Simulation summary

PBEsol predicts that AlSb (F-43m) (-1.2% biaxial strain in the (111) plane) (remark: doubtful) has a mean electron mass of 0.36 electron masses. In the lab, unstrained AlSb (F-43m) shows an electron mass of 0.39 m_e (300 K).

LDA gives rhombohedral LuAP (R-3, No. 148) a mean electron mass of 0.48 electron masses.

PBE+SOC predicts that marcasite-type ruthenium diarsenide (Pnnm, No. 58) has a mean electron mass of 0.82 electron masses.

MS2 gives orthorhombic CuGaCl4 (Cmmm, No. 65) (at 6 gigapascals) a mean electron mass of 0.34 electron masses.

PBEsol predicts that monoclinic ScAl2BN4 (Pm, No. 6) has a mean electron mass of 0.55 electron masses.

PBE predicts that orthorhombic ScPb2NbO6 (Pmm2, No. 25) (-2% equibiaxial strain in (010)) (remark: doubtful) has a mean electron mass of 0.77 electron masses.

PBEsol gives Cd3SeTe2 (Imm2) a mean electron mass of 0.05 electron masses.

PBEsol predicts that orthorhombic In2Al3P5 (Imm2, No. 44) has a mean electron mass of 0.34 electron masses.